Task: estimate the r2SCAN meta-GGA result for an isolated sheet of NbSnS₄.
Answer: density of states within about 0.2 eV of the Fermi level 0.436 states/eV per atom

Q: What does PBE+D3(BJ) give for SbNbSe₄ (#187) (in the unit cell of SbNbS₄)?
A: The density of states within about 0.2 eV of the Fermi level is 0.656 states/eV per atom.

Q: What does DFT (PBEsol) give for Ni2CoPtAl4 (P4/mmm) (on the lattice of Ru2CoPtAl4)?
A: The density of states within about 0.2 eV of the Fermi level is 0.458 states/eV per atom, the spin polarisation near the Fermi level is 6.38 % and the largest spin moment on one atom is 0.392 μB.

Experimentally, BaFe2As2 (I4/mmm) has an ordered moment of 0.87 μB (for Fe).
Task: estimate the optB88-vdW result for tetragonal BaFe2As2 (I4/mmm).
Answer: density of states within about 0.2 eV of the Fermi level 0.907 states/eV per atom and largest spin moment on one atom 1.918 μB

Task: estimate the BLYP result for TiOHCl (#25).
Answer: density of states within about 0.2 eV of the Fermi level 0.312 states/eV per atom, mean Fermi velocity 2.251 10⁵ m/s, spin polarisation near the Fermi level 41.41 % and largest spin moment on one atom 1.437 μB

Q: What does DFT-LDA give for LaNi₂Ge₂ (#139) (under 8 GPa pressure)?
A: The density of states within about 0.2 eV of the Fermi level is 0.747 states/eV per atom.

Task: estimate the DFT (PBEsol) result for NbWCo₄ (#216).
Answer: density of states within about 0.2 eV of the Fermi level 1.683 states/eV per atom, spin polarisation near the Fermi level -6.83 % and largest spin moment on one atom 0.183 μB

Task: estimate the DFT-LDA result for ordered Cs₀.₅K₀.₅Cr₂As₂ (#12) (under 4 GPa pressure).
Answer: density of states within about 0.2 eV of the Fermi level 0.308 states/eV per atom

Q: What does DFT (PBEsol) give for lanthanum cobaltite (#74) ((010) biaxial strain, ε = -1.5%)?
A: The density of states within about 0.2 eV of the Fermi level is 0.690 states/eV per atom, the spin polarisation near the Fermi level is -65.24 %, the largest spin moment on one atom is 1.091 μB, the energy relative to the unstrained cell is 4.561 meV/atom and the mean in-plane stress, positive in tension is -4.566 GPa.

Q: What does DFT-LDA give for ruthenarsenite (ruthenium arsenide) (under uniaxial strain of -2% in the [001] direction)?
A: The density of states within about 0.2 eV of the Fermi level is 0.856 states/eV per atom.

Q: What does DFT (PBE) give for L12 TiRh₃?
A: The density of states within about 0.2 eV of the Fermi level is 0.867 states/eV per atom and the mean Fermi velocity is 4.199 10⁵ m/s.

Task: estimate the revPBE result for ordered Pd₂Ge₀.₅Si₀.₅ (#187).
Answer: density of states within about 0.2 eV of the Fermi level 0.507 states/eV per atom

Q: What does DFT (PBEsol) give for NiIrGe (#129) (in the unit cell of RuIrGe)?
A: The density of states within about 0.2 eV of the Fermi level is 0.976 states/eV per atom.

Q: What does DFT (PBEsol) give for KLaTiNbO₆ (#216) (+1.6% axial strain along [111] at fixed cross-section)?
A: The density of states within about 0.2 eV of the Fermi level is 0.216 states/eV per atom, the energy relative to the unstrained cell is 1.772 meV/atom and the uniaxial stress, positive in tension is 3.316 GPa.

Q: What does DFT (PBE) give for GeSi₃C₃Sn (#156) (under uniaxial strain of -0.8% in the [11-20] direction)?
A: The density of states within about 0.2 eV of the Fermi level is 0.135 states/eV per atom, the energy relative to the unstrained cell is 0.576 meV/atom and the uniaxial stress, positive in tension is -1.346 GPa.

Q: What does DFT (PBEsol) give for PdNiSi2 (Pmn21) (+1% uniaxial strain along [001], other dimensions held) (remark: doubtful: the average over energy may be far from the value at the Fermi level itself, and can even change the other way)?
A: The density of states within about 0.2 eV of the Fermi level is 0.297 states/eV per atom.